First-principles data

We ran rev-vdW-DF2 on decomposition of adsorbed Co(CO)2(NO) to adsorbed Co(CO)(NO) and adsorbed CO on Co/Si-terminated CoSi2(110) (remark: the saddle has no imaginary mode on a rigid slab) and found that its Co-C separation at the saddle point for the dissociating bond is 1.98 angstrom, its net Bader charge on the adsorbate in the activated complex is -1.74 e and its zero-point energy correction to the forward activation energy is -0.01 eV.